Simulation summary

HSE06 hybrid DFT predicts that a manganese dopant on a gallium site complexed with a zinc dopant on a gallium site in gallium nitride (GaN) (charge -1, spin 2, about Cs symmetry, nucleus: Ga with 4 N at 1.95 Å, 3.2 Å from the atom with the most spin, mean of 2 alike) (remark: the isotropic part lacks core polarization) has an isotropic hf interaction constant a of ⁶⁹Ga of 8.83 MHz and an axial hyperfine coupling constant b of ⁶⁹Ga (with A∥ = a + 2b) of 0.68 MHz.

DD-PBE0 on HSE06 geometries predicts that As on Ga's site next to interstitial H in zinc-blende GaAs (F-43m) (charge 0, spin 1/2, about C3v symmetry, nucleus: Ga with 4 As at 2.44 to 2.46 Å and 1 H at 2.62 Å, 2.46 Å from the atom with the most spin, mean of 3 alike) (remark: this charge is never the stable one; the isotropic part lacks core polarization) has an isotropic hf interaction constant a of ⁶⁹Ga of -21.2 MHz and an axial hyperfine coupling constant b of ⁶⁹Ga (with A∥ = a + 2b) of -0.23 MHz.

PBEsol on HSE06 geometries gives a tin dopant on a gallium site complexed with a native oxygen interstitial in β-gallium oxide (charge 0, spin 1/2, on the Ga site with 6 O at a mean 2.00 Å, about C1 symmetry, nucleus: Ga with 5 O at 1.83 to 2.22 Å, 2.22 Å from the atom with the most spin) (remark: this charge is never the stable one; the isotropic part lacks core polarization) an isotropic hf interaction constant a of ⁶⁹Ga of -47.4 MHz and an axial hyperfine coupling constant b of ⁶⁹Ga (with A∥ = a + 2b) of -0.76 MHz.

r²SCAN on HSE06 geometries gives a tungsten dopant on a gallium site in gallium phosphide (GaP) (charge +1, spin 1, about Td symmetry, nucleus: Ga with 4 P at 2.36 to 2.37 Å, 7.71 Å from the atom with the most spin, mean of 12 alike) (remark: the isotropic part lacks core polarization; in a test radical the isotropic part was over 25% off the all-electron value) an isotropic hf interaction constant a of ⁶⁹Ga of 2.56 MHz and an axial hyperfine coupling constant b of ⁶⁹Ga (with A∥ = a + 2b) of 0.25 MHz.